Task: estimate the SCAN result for Ge4P5N3 in R3.
Answer: near-Fermi-level density of states (DOS, window half-width ≈ 0.4 eV) 0.179 states/eV per atom

Task: estimate the r2SCAN meta-GGA result for Sr4Mg4SnSb3 (strontium magnesium tin antimonide) in Pm.
Answer: near-Fermi-level density of states (DOS, window half-width ≈ 0.4 eV) 0.415 states/eV per atom